{"formula": "Sr8GaAl11O24Se2", "sg": "P-4", "xc": "r²SCAN", "E_form [eV/atom]": -3.17}
{"formula": "orthorhombic MoRuP", "xc": "r²SCAN+rVV10", "magnetic moment per atom [μB per atom]": 0.00}
{"formula": "rutile-type FeF2", "case": "neutral Vac(Fe), Fe-rich", "xc": "r²SCAN+U", "defect formation enthalpy ΔH_f [eV]": 3.16}
{"formula": "Ni2B", "sg": "I4/mcm", "case": "(332) surface, no spin", "xc": "r²SCAN", "vacuum work function [eV]": 5.06}
{"formula": "Sc4Ti3O12", "sg": "P-1", "case": "interstitial C", "xc": "the study of a defect in HSE06 (with r²SCAN's lattice and size correction)", "E_C − E_D (HSE06) [eV]": 0.78, "distance of the deepest charge transition level from the closer band edge, calculated with HSE06 [eV]": 1.37}
{"formula": "MgPt7(SO4)8", "sg": "P-1", "xc": "r²SCAN", "E_form [eV/atom]": -1.09}
{"formula": "Cu2HgSnTeSe3", "sg": "Cm", "xc": "HSE", "computed direct gap E_g^dir [eV]": 0.29}
{"formula": "SrSnO2 (001)", "sg": "Pmmn", "xc": "band alignment in G0W0 (on r²SCAN's bands)", "E_vac − E_VBM (G0W0, lowest-energy surface) [eV]": 6.36, "electron affinity from one-shot GW [eV]": 3.93}
{"formula": "Sc2MoO6", "sg": "P42/mnm", "xc": "the study of doping limits (r²SCAN, against HSE06's band edges)", "n-type doping limit below the conduction band minimum [eV]": 0.16, "VBM-referenced Fermi energy at the hole-doping limit [eV]": 1.80}
{"formula": "NiPd15B8", "sg": "Cm", "xc": "r²SCAN", "computed VBM–CBM gap [eV]": 0.00}
{"formula": "CuCd16Sn15As24P8", "sg": "P1", "xc": "r²SCAN+rVV10", "density ρ [g/cm³]": 5.49, "formation energy ΔE_cp relative to the most competing phases [meV/atom]": 33, "cohesion energy [eV/atom]": 2.94, "electronic DOS g(E_F) [per eV per atom]": 0.23}
{"formula": "YAu3(NO2)4(NO3)16 (11-1)", "sg": "P-1", "xc": "r²SCAN+rVV10", "remark": "may be polar", "E_surf [J m⁻²]": 0.28}
{"formula": "Ni7Ge4", "sg": "Imm2", "case": "(101) surface, no spin", "xc": "r²SCAN", "E_surf [J m⁻²]": 1.60}
{"formula": "Si7C", "sg": "P-43m", "xc": "r²SCAN+rVV10", "bulk modulus K [GPa]": 114}
{"formula": "zinc-blende SnGe (100)", "xc": "r²SCAN", "E_surf [J m⁻²]": 0.84}
{"formula": "InAsSe", "sg": "P21/m", "xc": "HSE", "computed direct gap E_g^dir [eV]": 1.19, "computed SOC-corrected band gap [eV]": 0.90}
{"formula": "Li4Sn3Se8", "sg": "R-3m", "xc": "DD-r²SCANH with spin-orbit coupling", "computed VBM–CBM gap [eV]": 1.32}
{"formula": "Li3Cr2VO6 (11-2)", "sg": "C2/m", "case": "on: cation", "xc": "r²SCAN", "E_ads(CO) on a metal or metalloid ion [eV]": -0.87, "E_ads(H2O) on a metal or metalloid ion [eV]": -0.82, "E_ads(CO) − E_ads(H2O) on a metal or metalloid ion [eV]": -0.05}
{"formula": "Sr4Cu2O7", "sg": "C2/m", "xc": "r²SCAN+U", "weighted surface energy of the Wulff shape [J m⁻²]": 0.74, "Wulff area fraction of the main facet family [%]": 47, "flatness of the Wulff polyhedron": 1.148, "elongation ratio of the Wulff shape": 1.06, "equilibrium crystal shape (ECS) sphericity Ψ": 0.83, "formation energy of a 5 nm nanoparticle [eV/atom]": -2.082}
{"formula": "PbMg7Cd16Se16S8", "sg": "Pm", "xc": "HSEsol", "computed VBM–CBM gap [eV]": 1.74}
{"formula": "ZnIn3AsSe4", "sg": "P1", "xc": "r²SCAN+rVV10", "elongation ratio of the Wulff shape": 1.11, "flatness of the Wulff polyhedron": 1.04, "Wulff area fraction of the main facet family [%]": 15, "equilibrium crystal shape (ECS) sphericity Ψ": 0.94}
{"formula": "SiAs", "sg": "P63/mmc", "xc": "r²SCAN", "G [GPa]": 21, "Young's modulus of elasticity [GPa]": 50}
{"formula": "Hg4TeSe2S", "sg": "I-42m", "xc": "HSE", "computed VBM–CBM gap [eV]": 0.00}
{"formula": "Y2SnSe (100)", "sg": "I41/amd", "xc": "r²SCAN", "r²SCAN adsorption energy E_ads of molecularly adsorbed H2 [eV]": -0.20}
{"formula": "NaLiMn2Fe4(PO4)6", "sg": "P1", "xc": "r²SCAN+U", "E_form [eV/atom]": -2.31}
{"formula": "ZrPd6Bi", "sg": "P4/mmm", "case": "B(i)", "xc": "r²SCAN", "binding energy (BE) of one additional B atom [eV]": -0.30, "volume occupied by a single inserted B atom [Å3]": 11.3, "net spin moment change of the simulation cell after inserting one boron atom [Bohr magnetons]": 0.00}
{"formula": "Cu2MgSiSeS3", "sg": "Cm", "xc": "r²SCAN+rVV10", "computed VBM–CBM gap [eV]": 1.90}
{"formula": "Sb8O(NO3)(PO4)7", "sg": "Cm", "xc": "an optimally tuned hybrid with spin-orbit coupling", "computed VBM–CBM gap [eV]": 4.27}
{"formula": "CaFeTeO6", "sg": "C2", "xc": "HSE", "computed direct gap E_g^dir [eV]": 2.21, "computed SOC-corrected band gap [eV]": 2.07}
{"formula": "Co2Al9", "sg": "P21/c", "case": "(11-1) surface, no spin", "xc": "r²SCAN", "E_surf [J m⁻²]": 1.48}
{"formula": "CsCl-type RuSi", "sg": "Pm-3m", "case": "dilute Ti solute", "xc": "r²SCAN", "enthalpy of dissolution per Ti atom [eV]": -2.38, "solution energy of Ti at the solubility limit [eV]": 0.19, "volume change per Ti solute atom [Å3]": 3.3}
{"formula": "Al2SbAs", "sg": "I-42d", "case": "Mg on Al's site", "xc": "a hydrogen-like model (on r²SCAN+rVV10's band mass)", "remark": "a hydrogen-like estimate", "defect acceptor level above the valence band edge [eV]": 0.04, "depth of the deepest CTL from the closest band edge [eV]": 0.04}